DFT results

Crystal	Case	Functional	Remark	Result
amorphous HfO2 surface bearing 6.7 OH groups per nm²	reaction [C3H3N2]H* + HfCl4 → [C3H3N2]HfCl3* + HCl at a full inhibitor layer of imidazole (bound by imidazole + OH* → C3H3N2* + H2O; 3.3 per nm²), 1.19 nm² supercell	rev-vdW-DF2//r²SCAN+rVV10	not checked against measurements; one patch of a glass that a learned potential made	reaction energy (from the separated reactants to the separated products) -0.50 eV
bare Ru(0001)	H2O adsorbed on a full inhibitor layer of 1,3-dimethylimidazol-2-ylidene (bound by IMe → C5H7N2* + ½ H2; 3.8 per nm²), 1.57 nm² cell, gas at 10 Pa	transition-state theory on optB88-vdW//r²SCAN+rVV10	r2SCAN+rVV10 missed its lab check on layers' densities and losses; may be too slow, as its settled product isn't used	log10 of the equilibrium fractional coverage by the intact molecule, ignoring reactions (250 °C) -6.7
clean W(110)	reaction MoF6 → MoF5* + F* at a full inhibitor layer of aniline (bound by aniline → C6H6N* + ½ H2; 2.7 per nm²), less one molecule per cell,, 1.48 nm² supercell	rev-vdW-DF2//r²SCAN+rVV10	not checked against measurements; an unconfirmed saddle	transition-state energy (relative to the separated reactants) -3.92 eV; activation barrier (from the adsorbed state) 0.10 eV; shift of the transition-state energy by the inhibitor (inhibited less uninhibited surface, each at its best site) -1.31 eV
clean Cu(111)	reaction Ru(EtCp)2 → Ru(EtCp)* + EtCp* (Ru(EtCp)2 = bis(ethylcyclopentadienyl)ruthenium) at a full inhibitor layer of imidazole (bound by imidazole → C3H3N2* + ½ H2; 6.1 per nm²), less one molecule per cell,, 1.48 nm² supercell, gas pressure 10 Pa	transition-state theory on optB88-vdW//r²SCAN+rVV10	not checked against measurements; a surface atom is drawn up, over an unknown barrier; from a constrained structure, not a true saddle; its electronic state is in doubt; with estimated vibrations	log10 of the rate constant of the reaction from the adsorbed state in s⁻¹ (250 °C) -25.2
O-Ru(C5H5)*-bearing amorphous Al2O3 (7.2 OH per nm²) from O-H* + Ru(C5H5)2 → O-Ru(C5H5)* + C5H6	reaction Ru(C5H5)* + H2 → RuH* + CpH, 1.11 nm² supercell	HSE06-D3(BJ)//r²SCAN+rVV10	not checked against measurements; one patch of a glass that a learned potential made; the slab has a lower form	reaction energy (from the separated reactants to the adsorbed products) 0.29 eV; reaction energy (from the separated reactants to the separated products, with the surface annealed) 2.98 eV
amorphous SiO2 surface bearing 4.1 OH groups per nm²	reaction [C2H3O2]* + Ru(cymene)(chd) → [C2H3O2]Ru(cymene)* + chd (Ru(cymene)(chd) = (1,3-cyclohexadiene)(p-cymene)ruthenium) at a full inhibitor layer of acetic acid (bound by AcOH + OH* → C2H3O2* + H2O; 3.4 per nm²), 1.45 nm² supercell, gas pressure 10 Pa	transition-state theory on r²SCAN+rVV10	not checked against measurements; from a constrained structure, not a true saddle; one patch of a glass that a learned potential made; the products lie above the transition state; the slab has a lower form; with estimated vibrations	log10 of the reaction probability per collision (250 °C) -29.5
clean (100) surface of TiN	reaction Mo(cht)(CO)3 → Mo(cht)(CO)2* + CO* (and then CO leaves to the gas; Mo(cht)(CO)3 = tricarbonyl(cycloheptatriene)molybdenum) at a full inhibitor layer of bis(dimethylamino)dimethylsilane (bound by SiMe2(NMe2)2 → SiC4H12N* + C2H6N*; 1.1 per nm²), less one molecule per cell,, 1.78 nm² supercell, gas pressure 10 Pa	transition-state theory on rev-vdW-DF2//r²SCAN+rVV10	not checked against measurements; with estimated vibrations	Arrhenius activation energy of desorption of the gaseous product (250 °C) 0.91 eV; log10 of the rate constant of desorption of the gaseous product in s⁻¹ (250 °C) 7.0
wurtzite CoO(0001) with 5.7 bridging OH per nm² (a model of cobalt's native oxide)	reaction MoO2Cl2 → MoO2Cl2* (between the inhibitors) at a full inhibitor layer of 3-hexyne (bound by hexyne + H* → C6H11*; 2.8 per nm²), less one molecule per cell,, 1.40 nm² cell	optB88-vdW//r²SCAN+rVV10	not checked against measurements; a surface atom is drawn up, over an unknown barrier; the reference layer relaxed to a lower form; this method nearly closes the oxide's gap	reaction energy (from the separated reactants to the adsorbed products) -2.08 eV
hydroxylated hexagonal La2O3(0001) slab with a surface OH concentration of 10.0 nm⁻²	reaction O-H* + MoCl5 → O-MoCl4* + HCl, 1.20 nm² supercell	r²SCAN+rVV10	the saddle covers only an earlier part of the step; the saddle covers only part of the step; the saddle may be that of another motion; the slab has a lower form; the surface has many forms, and lower ones may exist	H-Cl distance at the transition state (a bond that the reaction forms) 1.99 Å; Mo-O distance at the transition state (a bond that the reaction forms) 1.71 Å; O-H distance at the transition state (a bond that the reaction breaks) 1.01 Å; lower bound on the transition state's imaginary frequency 38 cm-1
Ge(100)-p(2×2) (bare surface, buckled dimers)	reaction Si3H8 → SiH2(SiH3)* + SiH3*, 1.28 nm² supercell, gas pressure 10 Pa	transition-state theory on r²SCAN+rVV10	this method missed its lab check on sticking probabilities; a lower path may exist; with estimated vibrations	log10 of the net rate per site in s⁻¹, ignoring competing reactions (150 °C) -3.3; log10 of the net rate per site in s⁻¹, ignoring competing reactions (250 °C) -2.9; log10 of the net rate per site in s⁻¹, ignoring competing reactions (350 °C) -2.5; log10 of the net rate per site in s⁻¹, ignoring competing reactions (450 °C) -2.3
Si(100)-(2×1), with one NH2 and one H on each dimer, and every NH2 on the same side of the row	reaction MoOCl4 → MoCl4* + O*, 1.18 nm² cell	optB88-vdW//r²SCAN+rVV10	r2SCAN+rVV10 missed its lab check on barriers; an electron probably moves on adsorption	activation barrier (from the adsorbed state) 0.94 eV
AlN(0001), with NH2 on three in four of the top Al atoms and NH3 on the rest, carrying the product of RuCpEt(CO)2 → Ru(C5H5)Et(CO)* + CO	reaction Ru(C5H5)Et(CO)* + H2 → RuH(C5H5)(CO)* + C2H6, 1.00 nm² supercell	r²SCAN+rVV10	the polar slab has an unscreened field; the precursor's own reaction is doubtful	length of the new Ru-H bond in the product 1.60 Å